Simulation summary

With transition-state theory on RPBE//r2SCAN+rVV10, we obtain for the reaction SiCl3* + H* → SiCl2* + HCl(g) (elimination from an adsorbed fragment; the group's Cl leaves with the other site's H, and its Si atom bonds to that site) at the two atoms of one dimer (Ge-SiCl3 and Ge-H) on H-terminated Ge(001)-(2×1) except at the reaction site (2.56 nm² cell) (remark: not checked against measurements) a base-10 logarithm of the barrier-crossing rate constant in s⁻¹ at 300 °C of -5.4, a base-10 logarithm of the barrier-crossing rate constant in s⁻¹ at 400 °C of -2.5 and a base-10 logarithm of the barrier-crossing rate constant in s⁻¹ at 500 °C of -0.3.

With PBEsol on HSE06 geometries, we obtain for Al replacing Si complexed with O replacing C in 4H-SiC (4H polytype, charge 0, spin 1/2, on the hexagonal site of C and the quasi-cubic site of Si, about C1 symmetry, nucleus: C with 4 Si at 1.85 to 1.88 Å, 1.85 Å from the atom with the most spin) an isotropic ¹³C hyperfine coupling constant of -0.20 MHz, a dipolar ¹³C hyperfine coupling constant T (A∥ = a_iso + 2T) of 3.54 MHz and a net spin within the atom's Voronoi cell of 0.042 electrons.